1. full-Heusler Ru₂TiGe (1 0 0) surface: r2SCAN vacuum work function 3.49 eV
2. Ba₆PuO₈ in Fm-3m, No. 225: r2SCAN mass per unit volume 6.15 g cm⁻³, energy of cohesion 5.47 eV/atom
3. CuMnGaSe₃ in I-42d, No. 122: HSE06 computed band gap 1.89 eV
4. Cs₃ScF₆ (cesium hexafluoroscandate) in P2₁/c, No. 14, non-spin-polarized: r2SCAN+rVV10 bulk elastic modulus 34 GPa
5. NaV₂O₄ in Pmmn, No. 59: r2SCAN+U (remark: the magnetic order is undecided) maximum atomic magnetic moment μ_max 1.37 μB, μ0M 0.42 T, E(lowest non-FM order) − E(FM) 0.0 meV per magnetic atom
6. Lu₄Zr₃O₁₂ in P-1, No. 2: r2SCAN volume per atom 12.8 Å3/atom
7. Ba3ZnO4 in R-3c, (11-20) surface: r2SCAN surface energy per unit area 0.75 J/m²
8. MgF2 in Pa-3: diffusion Monte Carlo on cohesion (with LDA's fixed nodes) E_coh (DMC) 4.89 eV/atom [measured: MgF2 (P42/mnm): cohesive energy = 352 kcal/mol]
9. Co4GaGe3 in R3: r2SCAN+DMFT at 600 K with a fixed double counting, paramagnetic Eg (DMFT, paramagnetic) 0.0 eV, largest DMFT instantaneous local moment m_inst along the spin quantisation axis 1.38 μB, largest long-lived local moment along one axis in paramagnetic DMFT 0.26 μB
10. SrRhGe₂ in Cmcm, No. 63: the RPA on the bulk modulus (on r2SCAN's orbitals) random phase approximation (RPA) bulk modulus B 86.9 GPa
11. ScNiRu in Imma, No. 74: r2SCAN formation energy from the elements -0.45 eV/atom
12. PrFe₄B₄ in P4₂/n, No. 86: r2SCAN spin-phonon frequency shift Δω at Γ 114 cm⁻¹, wavenumber of the softest optical mode at Γ across the two spin configurations 46 cm⁻¹
13. TiV₂C₂ in Immm, No. 71: r2SCAN+DMFT at 600 K with a fixed double counting, paramagnetic Eg (DMFT, paramagnetic) 0.0 eV, DMFT quasiparticle mass enhancement m*/mb 1.18, largest DMFT instantaneous local moment m_inst along the spin quantisation axis 1.74 μB, largest long-lived local moment along one axis in paramagnetic DMFT 0.07 μB
14. chalcopyrite magnesium silicon phosphide in I-42d, No. 122: diffusion Monte Carlo on cohesion (with LDA's fixed nodes, against r2SCAN) DMC correction to the cohesive energy -0.06 eV/atom
15. Li3SbSe4 in I-42m: r2SCAN mass per unit volume 3.76 g cm⁻³, ΔE vs. competing phases -3 meV per atom, energy of cohesion 3.07 eV/atom
16. Ti4MoCo in Cmmm, (130) surface: r2SCAN surface energy per unit area 2.08 J/m²
17. K₃YSb₂O₆ in P-3m1, No. 164: the RPA on the volume (on r2SCAN's orbitals) equilibrium volume V0 within the random phase approximation (RPA) 18.54 Å3/atom
18. NiAs-type palladium antimonide: r2SCAN magnetization M 0.00 μ_B/atom
19. LuSc₃Mn₄Si₄ in Pm, No. 6: r2SCAN computed band gap 0.00 eV
20. NdNi₂Bi₂ (1 0 2) surface in P4/nmm, No. 129, non-spin-polarized: r2SCAN (remark: perhaps lowered by a distortion) surface energy per unit area 0.69 J/m²
21. zircon-type ScPO4 in I41/amd: r2SCAN bulk elastic modulus 171 GPa
22. HgCdSeS in Cc: r2SCAN formation energy from the elements -0.50 eV/atom
23. NiIr₂Se₄ in C2/m, No. 12: r2SCAN computed band gap 0.00 eV
24. K₂SiP₂ in Ibam, No. 72: LAK mass per unit volume 2.07 g cm⁻³, ΔE vs. competing phases -110 meV per atom
25. BaZn2F6 in P-31m: r2SCAN formation energy from the elements -3.12 eV/atom
26. Dy4NiHg in F-43m, (331) surface, no spin: r2SCAN surface energy per unit area 1.21 J/m²
27. spinel zinc gallate in Fd-3m, No. 227: r2SCAN bulk elastic modulus 197 GPa [measured: bulk modulus = 233 GPa (spinel)]
28. Bi₄Ti₃O₁₂ (bismuth titanate) in Cc, No. 9: r2SCAN+U magnetization M 0.00 μ_B/atom
29. AlCrF₆ in Fm-3m, No. 225: r2SCAN mass per unit volume 3.16 g cm⁻³, ΔE vs. competing phases 30 meV per atom, energy of cohesion 4.99 eV/atom
30. ScBC in P6₃/mmc, No. 194: r2SCAN bulk elastic modulus 231 GPa
31. α-quartz SiO2 in P3121: r2SCAN formation energy from the elements -3.02 eV/atom [measured: formation enthalpy = -910.9 kJ/mol (low quartz (α-quartz), 298 K)]
32. Ti₄ZnGa₅ (1 1 0) surface in P4/m, No. 83: r2SCAN surface energy per unit area 1.79 J/m²